*SiI₃CH₃ → *SiI₂CH₃ + *I on TaSi₂(101̄2) (Si-terminated)
functional: rev-vdW-DF2
Si-I distance in the transition state (breaking bond): 2.81 Å
magnitude of the transition state's imaginary frequency (rigid slab): 64 cm-1
net Bader charge on the adsorbate in the transition state: -0.22 e
zero-point correction to the forward barrier: -0.02 eV

wurtzite Al₀.₉₁₇Yb₀.₀₈₃N, 180° domain wall, (112̄0) wall plane, armchair domain wall, single random-alloy snapshot (240 sites)
functional: LDA on r2SCAN+rVV10 geometries
remark: not checked against measurements
wall energy: 263 mJ/m²
mean barrier for the wall to move one step, held flat: 266 mJ/m²

pristine W(110), reaction HfI4 → HfI4* (between the inhibitors) at a full inhibitor layer of (dimethylamino)trimethylsilane (bound by SiMe3(NMe2) → SiC5H14N* + ½ H2; 2.0 per nm²), 1.48 nm² surface unit cell
functional: optB88-vdW//r2SCAN+rVV10
remark: not checked against measurements; the inhibitors move aside, over an unknown barrier; the top may be a constrained point on the way into the layer
transition-state energy (relative to the separated reactants): -0.49 eV
activation barrier (from the adsorbed state): 0.14 eV

pristine Ru(0001), reaction C4H9S* + NH3 → BuSH + NH2* at a full inhibitor layer of butanethiol (bound by BuSH → C4H9S* + ½ H2; 5.7 per nm²), 1.57 nm² surface unit cell
functional: optB88-vdW//r2SCAN+rVV10
remark: r2SCAN+rVV10 missed its lab check on layers' densities and losses; a higher saddle may lie on the way; includes a rearrangement of the surface
activation barrier (from the adsorbed state): 1.31 eV